DFT results

Crystal	Space group	System	Functional	Remark	Result
S substituted for the threefold-coordinated N of a dangling bond backed by three Ga, near the interface of SiO2 with the polar faces of Al0.25Ga0.75N	-	interface 2 (SiO2 on N-polar Al0.25Ga0.75N(000-1)), 1.1 Å into the Al0.25Ga0.75N	DFT-HSE06	one site in one model; a metastable level; the defect moves or rebonds away from this site; this method missed its lab check	defect transition level (+2/+1) above E_V of Al0.25Ga0.75N 1.64 eV
diamond cubic silicon	#227	antimony-antimony pair (Sb_Si–Sb_Si), net magnetization 0 μB (q = +2), 1 μB (q = +1)	DFT-HSE06	the pair isn't bound at some charges; depends on the cell's size	ε(2+/1+) − E_v 0.89 eV; E_c − ε(2+/1+) 0.24 eV
hydrogenated amorphous silicon carbide (SiC:H) with 42% H (modelled as Si40C44H60)	-	reaction Si-Si + CH3OH → Si-OCH3 + H-Si of one molecule with one Si-Si bond, at one 2.4 Å bond picked for a low transition state and for a low product, with the attacked Si bonded to 3 C and 1 Si, and the leaving Si to 3 C and 1 Si at angles of 96°, 101° and 118° to the bond	PBE0-D3(BJ) on r2SCAN+rVV10 geometries	not checked against measurements; the glass is a bond-switching model	pre-reactive complex energy relative to the separated reactants (free molecule and empty glass) -0.45 eV
the reaction WOF4* → WOF3* + F* on Si-terminated tetragonal WSi2(112) precovered with 5.6 I per nm²	-	1.24 nm² cell	RPBE//rev-vdW-DF2	the surface itself rearranges; the layer has a lower arrangement that the search missed; the layer rearranges into a higher form than its reference, and a lower one may exist; may include a further rebuilding of the surface; the reactant is unbound in this method, so this means little	reaction barrier measured from the adsorbed reactant 1.71 eV